amorphous InGaZnO4, Ga atom (bonded to 4 O at 1.84 to 1.88 Å), defect-free, quenched sample 3 by r2SCAN with semicore states (remark: such values missed their lab check; a learned potential made the glass) → ⁷¹Ga quadrupolar coupling constant C_Q -16.2 MHz
alpha-quartz SiO2 (P3221), N on O's site next to N on O's site, charge +1, spin 1/2, about C1 symmetry, nucleus: Si with 3 O at 1.58 to 1.61 Å and 1 N at 1.81 Å, 1.81 Å from the atom with the most spin by r2SCAN on HSE06 geometries → net unpaired spin inside the atomic Voronoi polyhedron 0.004 electrons